Computed values

reaction Ni(iPr-dad)2* → Ni(iPr-dad)* + iPr-dad* on Al/Ni-terminated NiAl(110) precovered with 21.9 Ni per nm², 1.64 nm² cell, iPr-dad: 1,4-diisopropyl-1,4-diazabutadiene by rev-vdW-DF2 (remark: this method missed its lab check on clean surfaces' barriers; the barrier may be far too high, as the path may not begin at the reactant's lowest pose; the program warned about an electronic state; DFT didn't follow the whole path) => reaction barrier measured from the adsorbed reactant 0.94 eV, saddle-point energy with respect to the gaseous reactant -1.90 eV
the reaction CH3CH2I* → CH2CH2I* + H* on Ru(0001) precovered with 4.9 C2H5 per nm², 1.02 nm² cell by rev-vdW-DF2 (remark: this method missed its lab check on clean surfaces' barriers; the layer has a lower arrangement that the search missed; the barrier may be too high, as the path starts above the reactants' lowest state; the search may have missed a lower arrangement of the layer) => reaction barrier measured from the adsorbed reactant 1.11 eV
elementary step HN(CH<sub>3</sub>)<sub>2</sub>* → N(CH<sub>3</sub>)<sub>2</sub>* + H* on the Al/Cu-terminated θ-CuAl<sub>2</sub>(101) surface by r²SCAN+rVV10//rev-vdW-DF2 (remark: the same calculation in rev-vdW-DF2 missed its lab check) => reaction barrier measured from the adsorbed reactant 1.12 eV, saddle-point energy with respect to the gaseous reactant -0.23 eV
the reaction Hf(CH3O)(MeCp)2(CH3)(NH)* → Hf(CH3O)(MeCp)2(CH3)* + NH* on Hf/N-terminated HfN(100) by optB88-vdW//rev-vdW-DF2 (remark: the same calculation in rev-vdW-DF2 missed its lab check) => reaction barrier measured from the adsorbed reactant 1.69 eV
reaction SiH3N(CH3)2* → N(CH3)2* + SiH3* on Ru/Si-terminated CsCl-type RuSi(110) precovered with 2.1 tmm per nm², 0.97 nm² cell, tmm: trimethylenemethane by r²SCAN+rVV10//rev-vdW-DF2 (remark: the same calculation in rev-vdW-DF2 missed its lab check on clean surfaces' barriers; an adsorbed state may be short-lived; it may split as it lands; the layer rearranges into a higher form than its reference, and a lower one may exist; only an estimate, as no saddle converged) => reaction barrier measured from the adsorbed reactant 1.74 eV
bond-breaking step (CH₃)₂NNH₂* → CH₃N(CH₂)NH₂* + hydrogen adatom on iridium (111) with a preadsorbed CH₂CHCH₂ density of 2.9 nm⁻², lateral cell area: 1.03 nm² by optB88-vdW//rev-vdW-DF2 (remark: the same calculation in rev-vdW-DF2 missed its lab check on clean surfaces' barriers; the layer rearranges into a higher form than its reference, and a lower one may exist) => reaction barrier measured from the adsorbed reactant 0.68 eV, transition-state destabilization relative to the clean surface, both energies referenced to the gas (positive = less stable) 0.65 eV
reaction Me-amd* → CH3CNCH3* + CH3N* on Al/Cu-terminated η2-CuAl(001) (axes b < c < a), Me-amd: N,N'-dimethylacetamidinate by r²SCAN+rVV10//rev-vdW-DF2 (remark: the same calculation in rev-vdW-DF2 missed its lab check; a much lower path may exist) => reaction barrier measured from the adsorbed reactant 1.46 eV
reaction Mo(CH3NCH2)* → Mo* + CH3NCH2* on Mo/Si-terminated tetragonal MoSi2(110) by rev-vdW-DF2 (remark: this method missed its lab check; the saddle has no imaginary mode on a rigid slab) => reaction barrier measured from the adsorbed reactant 0.69 eV